Q: What does optB88-vdW//rev-vdW-DF2 give for the reaction Cu(hfac)(cod)* + O* → Cu(hfac)* + cyclo[CH(O)CH2CH2CHCHCH2CH2CH]* on Cu(111) (cod: 1,5-cyclooctadiene, hfac: hexafluoroacetylacetonate) (remark: this method puts whole depositions too far uphill)?
A: The reaction energy (each species adsorbed separately) is 0.28 eV.

Task: estimate the rev-vdW-DF2 result for the reaction ScCp2Cl* → ScCp2* + Cl* on Al/Sc-terminated Al3Sc(111) precovered with 2.5 (Cp) per nm² (A = 2.03 nm²) (remark: this method missed its lab check on clean surfaces' barriers; an adsorbed state may be short-lived; the surface itself rearranges).
Answer: activation barrier from the adsorbed reactant 0.83 eV

Task: estimate the PBEsol on HSE06 geometries result for the (Va(O) + Nb(Zr)) complex in monoclinic zirconia (space group P21/c) (charge 0, spin 1/2, on the O site with 4 Zr at a mean 2.21 Å, about C1 symmetry, nucleus: Zr with 7 O at 2.05 to 2.27 Å, 3.57 Å from the atom with the most spin).
Answer: net spin on the atom (in its Voronoi cell) 0.006 electrons

Task: estimate the HSE06 result for Sn(Bi) in BiSbTe3 (space group P2/m) (ordered structure, atoms exchanged with the bulk elements) (remark: an unsure finite-size correction; not checked against measurements).
Answer: formation energy with Fermi level in mid gap -0.01 eV, most stable charge with Fermi level in mid gap -1 e and formation energy with Fermi level at valence band top (charge -1) 0.31 eV

Task: estimate the rev-vdW-DF2 result for the CHC(C)O* fragmentation step giving CCO* + CH* on a RuAl(110) slab with an Al/Ru mixed termination (remark: not checked against measurements).
Answer: reaction energy (each species adsorbed separately) -0.80 eV

Task: estimate the transition-state theory on r²SCAN+rVV10 result for the reaction Ge-O + NH3 → Ge-NH2 + H-O of one molecule with one Ge-O bond in GeO2 glass (one bond chosen for product stability, 1.76 Å long, coordination 4 O at the attacked Ge and 2 Ge at the leaving O, angle at that O 142°) (remark: not checked against measurements; a learned potential made the glass; may be several orders of magnitude too high; no tunnelling or back reaction).
Answer: log10 of the rate constant in s⁻¹ (once the molecule is beside the bond, 25 °C) 3.7 and log10 of the rate per bond in s⁻¹ (in equilibrium with the gas at 1 bar, 25 °C) 3.7

Task: estimate the r2SCAN result for Pt at the Rh/α-Al2O3 coincidence phase boundary, (111) plane of Rh against the Al-terminated (0001) plane of α-Al2O3 (solute on an Rh site, 3.2 Å from the interface, 0.75 nm²/solute, 3:1 matched surface cells, rotated 30°, Al2O3 strained by -2.2%/-2.2%) (remark: not checked against measurements; an idealized interface, with no sites tried inside the Al2O3; the cell's two interfaces act on each other across the thin layer; the host has moments that may be an artifact).
Answer: segregation energy from a substitutional site in bulk Rh (negative if bound) 0.07 eV

Task: estimate the LAK on r²SCAN geometries result for an H atom (neighbours In at 1.80 Å (which has 4 O), In at 2.04 Å (5 O); nearest O at 2.51 and 2.78 Å) at an O vacancy holding two H (charge 0; as two H on metals; the missing O was bonded to 2 In and 1 Zn; nearest metals Zn at 2.0 Å, In at 2.2 Å, In at 2.5 Å, Zn at 2.7 Å and In at 3.5 Å) in amorphous In-Zn-O with In:Zn = 5:1 (remark: such values missed their lab check, which had only other elements; a learned potential made the glass; includes a lasting rearrangement of the glass).
Answer: quadrupole coupling C_Q of ²H 0.077 MHz and field-gradient asymmetry η 0.05

Task: estimate the r²SCAN-D4/SMD//B3LYP-D4 result for the rupture of the Si–N linkage of Si(OH)F2-NHSiH3, a molecular model of silicon nitride, by F⁻ together with NH4⁺ in aqueous medium (explicit solvation by 3 extra waters, 1 molar etchant in preassociated form, associative channel) (remark: this method missed its lab check; the change with temperature is unreliable; ωB97M-V's Si-N barriers are far below those from measured etch rates).
Answer: log10 of the Eyring rate per bond in s⁻¹ (80 °C, 1 mol/L of preassociated etchant) 7.3

Task: estimate the r²SCAN+rVV10 result for one lead atom on an unsupported 1T-phase PtSe2 monolayer with one selenium vacancy on the upper side (adsorption geometry, approach from the underside) (remark: this method missed its lab check).
Answer: height above the sheet's mid-plane -2.78 Å

Q: What does transition-state theory with Eckart tunneling on PBE0-D3(BJ)//ωB97X-D3(BJ) give for the gas-phase protolysis Pt(MeCp)(CH3)(NH2)2 + NH3 → Pt(MeCp)(NH2)3 + CH4 (remark: the same calculation in ωB97M-V missed its lab check on rates)?
A: The log10 of the rate constant in cm³ molecule⁻¹ s⁻¹ (100 °C, high-pressure limit) is -38.8, the log10 of the rate constant in cm³ molecule⁻¹ s⁻¹ (200 °C, high-pressure limit) is -33.8, the log10 of the rate constant in cm³ molecule⁻¹ s⁻¹ (300 °C, high-pressure limit) is -30.4 and the log10 of the rate constant in cm³ molecule⁻¹ s⁻¹ (400 °C, high-pressure limit) is -27.9.

Task: estimate the HSE06 result for Li on Al's site next to Mg on Al's site in wurtzite AlN (space group P63mc) (charge 0, spin 3/2, about Cs symmetry, nucleus: Mg with 4 N at 2.00 to 2.08 Å, part of the defect, 2.08 Å from the atom with the most spin) (remark: the isotropic part lacks core polarization).
Answer: principal ²⁵Mg hyperfine value (smallest in size) -0.03 MHz, principal ²⁵Mg hyperfine value (middle in size) 1.37 MHz and principal ²⁵Mg hyperfine value (largest in size) 1.43 MHz